Calculated properties

crystal & system & functional & remark & polarization switching barrier [meV per formula unit] \\
\hline
wurtzite AlN with 16.7% B on the cation sublattice, the B atoms occupying only every other basal plane & stress-free, Al40B8N48 cell, lowest unconstrained path found for polarization reversal in 48 formula units & GGA-PBEsol & not checked against measurements & 82.9 \\
Pca2_1 ZrO$_{2}$:(Y,Ga) with 6.25% Y and 6.25% Ga on the cation sublattice and 3.12% charge-compensating V_O on the O sublattice & stress-free, one quasi-random Zr28Y2Ga2O62 cell, lowest unconstrained path found for polarization reversal in 32 formula units & GGA-PBEsol & not checked against measurements & 57.1 \\
Pca2_1 ZrO$_{2}$:(Gd,Sc) with 6.25% Gd and 6.25% Sc on the cation sublattice and 3.12% charge-compensating V_O on the O sublattice & stress-free, one quasi-random Zr28Gd2Sc2O62 cell, lowest unconstrained path found for polarization reversal in 32 formula units & r²SCAN & not checked against measurements; a more distorted form of the stress-free polar phase is lower & 17.7 \\
Pca2_1 HfO$_{2}$:(Y,Ge) with 12.5% Y and 6.25% Ge on the cation sublattice and 3.12% charge-compensating V_O on the O sublattice & stress-free, one quasi-random Hf26Y4Ge2O62 cell, lowest unconstrained path found for polarization reversal in 32 formula units & GGA-PBEsol & not checked against measurements & 19.9 \\